Computed values

| crystal | space group | functional | result |
|---|---|---|---|
| Ni3AuP8 | R-3 | r2SCAN meta-GGA | unscreened plasma energy of free electrons 3.02 eV; lowest plasmon 21.04 eV; sunlight absorbed by an opaque piece 47 %; daylight through a 10 nm film 13 %; width of hyperbolic range 0.00 eV; mean interband ε2 from 800 to 2500 nm 11 |
| La4Ni13C4 | Cmmm | r2SCAN meta-GGA | unscreened plasma energy of free electrons 1.98 eV; least unscreened plasma energy over polarisations 1.88 eV; lowest plasmon 12.14 eV; sunlight absorbed by an opaque piece 47 %; daylight through a 10 nm film 26 %; width of hyperbolic range 0.00 eV |
| YSc4O | Cmcm | r2SCAN meta-GGA | unscreened plasma energy of free electrons 2.24 eV; least unscreened plasma energy over polarisations 1.86 eV; lowest plasmon 7.39 eV; plasmonic quality −ε1/ε2 at 633 nm 0.12; sunlight absorbed by an opaque piece 46 %; daylight through a 10 nm film 33 % |
| Y6As5F | C2/m | r2SCAN meta-GGA | unscreened plasma energy of free electrons 3.41 eV; lowest plasmon 16.01 eV; sunlight absorbed by an opaque piece 64 %; daylight through a 10 nm film 49 %; width of hyperbolic range 0.00 eV; mean interband ε2 from 800 to 2500 nm 5.4 |
| TiCoCuGa | F-43m | r2SCAN meta-GGA | unscreened plasma energy of free electrons 2.01 eV; lowest plasmon 15.66 eV; sunlight absorbed by an opaque piece 47 %; daylight through a 10 nm film 30 %; mean interband ε2 from 800 to 2500 nm 39 |
| TlCu4S3 | P4/mmm | r2SCAN meta-GGA | unscreened plasma energy of free electrons 2.22 eV; least unscreened plasma energy over polarisations 1.24 eV; lowest plasmon 0.89 eV; width of clear window above plasmon 0.38 eV; sunlight absorbed by an opaque piece 70 %; daylight through a 10 nm film 53 % |
| Mg8NiAu2 | C2/m | r2SCAN meta-GGA | unscreened plasma energy of free electrons 5.96 eV; least unscreened plasma energy over polarisations 5.18 eV; lowest plasmon 10.48 eV; plasmonic quality −ε1/ε2 at 633 nm 0.82; sunlight absorbed by an opaque piece 24 %; daylight through a 10 nm film 21 % |
| SiBiP | P3m1 | r²SCAN+rVV10 | unscreened plasma energy of free electrons 5.52 eV; least unscreened plasma energy over polarisations 0.38 eV; lowest plasmon 16.53 eV; interband onset 1.28 eV; sunlight absorbed by an opaque piece 49 %; daylight through a 10 nm film 51 % |
| La3Ir2Zn4 | C2/m | r2SCAN meta-GGA | unscreened plasma energy of free electrons 3.69 eV; least unscreened plasma energy over polarisations 3.14 eV; lowest plasmon 12.78 eV; plasmonic quality −ε1/ε2 at 633 nm 0.26; sunlight absorbed by an opaque piece 39 %; daylight through a 10 nm film 30 % |
| perovskite-type GdRh3B | - | r2SCAN meta-GGA | unscreened plasma energy of free electrons 3.60 eV; lowest plasmon 13.31 eV; sunlight absorbed by an opaque piece 49 %; daylight through a 10 nm film 16 %; mean interband ε2 from 800 to 2500 nm 15 |
| TaRuPt2 | I4/mmm | r2SCAN meta-GGA | unscreened plasma energy of free electrons 3.72 eV; least unscreened plasma energy over polarisations 3.28 eV; lowest plasmon 14.13 eV; sunlight absorbed by an opaque piece 41 %; daylight through a 10 nm film 13 %; width of hyperbolic range 0.00 eV |
| RhAl6Si2 | P-62m | r2SCAN meta-GGA | unscreened plasma energy of free electrons 5.32 eV; least unscreened plasma energy over polarisations 4.21 eV; lowest plasmon 17.75 eV; sunlight absorbed by an opaque piece 36 %; daylight through a 10 nm film 8 %; width of hyperbolic range 0.00 eV |